DFT results

Compound, Symmetry, Case, Theory, Result
KO₃, "I4/mcm, no. 140", "(110) surface, outermost layer a half layer of K, subsurface O", r2SCAN, "surface relaxation Δz of the outer K atoms (relative to the slab center, outward positive) -0.32 Å"
rocksalt DyP, -, "(111) surface, outermost layer a half layer of Dy, subsurface P", r2SCAN, "surface relaxation Δz of the outer Dy atoms (relative to the slab center, outward positive) -0.40 Å"
ScTeSe4, C2/m, "(110) surface, ending in half a plane of Te over Se", r2SCAN+rVV10, "surface relaxation Δz of the outer Te atoms (relative to the slab center, outward positive) -0.04 Å"
SnInAg₂S₄, "Pmn2₁, no. 31", "(110) surface, outermost layer InS, subsurface S", r2SCAN+rVV10, "surface relaxation Δz of the outer S atoms (relative to the slab center, outward positive) -0.15 Å; surface relaxation Δz of the outer In atoms (relative to the slab center, outward positive) 0.67 Å"